Calculated properties

According to DFT (r2SCAN), the neutral Zr vacancy (V_Zr) (site 2 of 3) in Zr₃Ti₄NiSi₈ in Pm, #6 (32 atoms per supercell) has an average outward relaxation of the first-neighbor shell around the defect of -0.033 Å and a maximum host-atom displacement of 0.112 Å. According to DFT (r2SCAN), the neutral Rh vacancy (V_Rh) (next to 3 Cu and 9 Rh) in Rh₃Cu in P6̄m2, #187 (36 atoms per supercell) has an average outward relaxation of the first-neighbor shell around the defect of -0.038 Å and a maximum host-atom displacement of 0.062 Å. At the DFT (r2SCAN) level, a neutral Al-on-Ge antisite in Pd7AlGe2 in I4/mmm (30-atom cell) shows an average outward relaxation of the first-neighbor shell around the defect of 0.004 Å and a maximum host-atom displacement of 0.050 Å. According to DFT (r2SCAN), the neutral S vacancy (V_S) (site 2 of 4) in CdZn₅S₄Te₂ in P3m1, #156 (36 atoms per supercell) has an average outward relaxation of the first-neighbor shell around the defect of -0.217 Å and a maximum host-atom displacement of 0.876 Å. According to DFT (PBEsol), the neutral Ga vacancy (V_Ga) in TiAu₂Ga in P4/mmm, #123 (32 atoms per supercell) has an average outward relaxation of the first-neighbor shell around the defect of -0.070 Å and a maximum host-atom displacement of 0.174 Å. According to DFT (r2SCAN), neutral antisite Cd on the Cu sublattice (Cd_Cu) (site 1 of 2) in Cu₂CdIn₂Se₅ in P1, #1 (30 atoms per supercell) has an average outward relaxation of the first-neighbor shell around the defect of 0.206 Å and a maximum host-atom displacement of 0.218 Å. According to DFT (r2SCAN), a neutral In vacancy (next to 3 P and 1 Sb) in In2Ga4P3Sb3 in P3m1 (48-atom cell) has an average outward relaxation of the first-neighbor shell around the defect of -0.267 Å and a maximum host-atom displacement of 0.479 Å. At the DFT (r2SCAN) level, neutral antisite Al on the Ni sublattice (Al_Ni) (next to 3 Al, 3 Ni and 6 Pt) in Pt₄Ni₃Al₂ in C2/m, #12 (36 atoms per supercell) shows an average outward relaxation of the first-neighbor shell around the defect of 0.019 Å and a maximum host-atom displacement of 0.135 Å. According to hybrid DFT (HSE06), a neutral S-on-Hg antisite (site 3 of 3) in CdHg3Zn2S6 in P3m1 (36-atom cell) has an average outward relaxation of the first-neighbor shell around the defect of -0.096 Å and a maximum host-atom displacement of 0.533 Å. According to DFT (r2SCAN), neutral antisite Sc on the Pt sublattice (Sc_Pt) (5-fold site) in La₂ScPt₃Si₄ in P4̄m2, #115 (30 atoms per supercell) has an average outward relaxation of the first-neighbor shell around the defect of 0.242 Å and a maximum host-atom displacement of 0.335 Å. At the DFT (PBEsol) level, the neutral Te vacancy (V_Te) (site 3 of 4) in ordered ZnS₀.₅Te₀.₅ in P3m1, #156 (48 atoms per supercell) shows an average outward relaxation of the first-neighbor shell around the defect of -0.378 Å and a maximum host-atom displacement of 0.670 Å. According to DFT (r2SCAN), the neutral Ti vacancy (V_Ti) in TiMo₂Si₂C₅ in R3m, #160 (40 atoms per supercell) has an average outward relaxation of the first-neighbor shell around the defect of 0.053 Å and a maximum host-atom displacement of 0.111 Å.